First-principles data

According to DFT (LDA), InLiO in P4/mmm (-0.8% biaxial strain in the (110) plane) (remark: without LO-TO splitting) has a highest-frequency Γ mode without LO–TO splitting of 375 cm-1.
At the MACE-MPA-0 (machine-learned potential) level, In2CuSn3 in P63/mmc (remark: without LO-TO splitting) shows a highest-frequency Γ mode without LO–TO splitting of 138 cm-1.
According to DFT-PBE, an atomically thin sheet of CdBr2 (-0.75% biaxial strain in its plane) (remark: without LO-TO splitting) has a highest-frequency Γ mode without LO–TO splitting of 173 cm-1.
According to EAM (force field), MoSi2-type Au2Al (-2% uniaxial strain along [001]) (remark: without LO-TO splitting) has a highest-frequency Γ mode without LO–TO splitting of 233 cm-1.